DFT results

the reaction MoF5* → MoF4* + F* on Si-terminated Mo5Si3(110)
functional: optB88-vdW//rev-vdW-DF2
remark: the same calculation in rev-vdW-DF2 missed its lab check; it probably has a faster way to split
activation energy (E_a) relative to the adsorbed reactant state: 0.04 eV
TS energy vs. gas-phase reactant: -2.67 eV

TaNCl3* dissociation to TaNCl2* + Cl* over ε-TaN(10-11) with N termination
functional: optB88-vdW//rev-vdW-DF2
remark: the same calculation in rev-vdW-DF2 missed its lab check
activation energy (E_a) relative to the adsorbed reactant state: 0.02 eV

decomposition step of surface-bound cyclic C(CH2CH3)CH2CH2CH2CH2CH2 to cyclic C(CH2CH3)CH2CH2CH2CH2CH plus adsorbed H on Ru(0001)
functional: optB88-vdW//rev-vdW-DF2
remark: the same calculation in rev-vdW-DF2 missed its lab check
activation energy (E_a) relative to the adsorbed reactant state: 0.54 eV

*CH3CH2CH3 → *CH3CH2CH2 + *H on the Al/Ni-terminated NiAl(110) facet
functional: RPBE//rev-vdW-DF2
remark: the reactant is unbound in this method, so this means little
activation energy (E_a) relative to the adsorbed reactant state: 1.67 eV

reaction cyclo[C(CH2CH3)CH2CH2CHCH]* → EtCpH* + H* on Ir(211), EtCpH: 1-ethylcyclopentadiene
functional: RPBE//rev-vdW-DF2
activation energy (E_a) relative to the adsorbed reactant state: 0.34 eV

CH3C(CH)CH3* → CH3C(CH)CH2* + H* on the Si-terminated (10-11) surface of hexagonal MoSi2
functional: rev-vdW-DF2
remark: this method missed its lab check; the barrier may be too low, as DFT didn't follow the whole path
activation energy (E_a) relative to the adsorbed reactant state: 1.11 eV

*SiH(CH3)3 → *Si(CH3)3 + *H over Mo(110)
functional: r2SCAN+rVV10//rev-vdW-DF2
remark: the same calculation in rev-vdW-DF2 missed its lab check; the path may rise further; it probably has a faster way to split; only an estimate, as no saddle converged
activation energy (E_a) relative to the adsorbed reactant state: 0.15 eV
TS energy vs. gas-phase reactant: -0.40 eV

the reaction SiF3CH3* → SiF2CH3* + F* on Ni-terminated δ-Ni2Si(100) (axes b < a < c)
functional: optB88-vdW//rev-vdW-DF2
remark: the same calculation in rev-vdW-DF2 missed its lab check; the saddle is mainly another motion than the bond's breaking
activation energy (E_a) relative to the adsorbed reactant state: 1.10 eV
TS energy vs. gas-phase reactant: 0.59 eV

SiCl2SiCl3* → SiCl3* + SiCl2* on Co/Si-terminated CoSi(100)
functional: r2SCAN+rVV10//rev-vdW-DF2
remark: the same calculation in rev-vdW-DF2 missed its lab check; an adsorbate has partly split; the saddle has no imaginary mode on a rigid slab; the barrier may be far too high, as the path may not begin at the reactant's lowest pose; the slab's lower magnetic state isn't used
activation energy (E_a) relative to the adsorbed reactant state: 0.55 eV

CH2C* → CH2* + C* on the Al-terminated θ-CuAl2 (001) surface
functional: rev-vdW-DF2
remark: this method missed its lab check
activation energy (E_a) relative to the adsorbed reactant state: 1.72 eV

the reaction SiCl3OC(CH3)(CHC(CH3)(O))* → SiCl2OC(CH3)(CHC(CH3)(O))* + Cl* on Ru/Si-terminated CsCl-type RuSi(110)
functional: rev-vdW-DF2
remark: this method missed its lab check; a lower, chelated state may have been missed
activation energy (E_a) relative to the adsorbed reactant state: 0.65 eV

CH2OH* → CH2* + OH* on Si/Ti-terminated Ti5Si3(0001)
functional: rev-vdW-DF2
remark: this method missed its lab check; the program warned about an electronic state
activation energy (E_a) relative to the adsorbed reactant state: 0.13 eV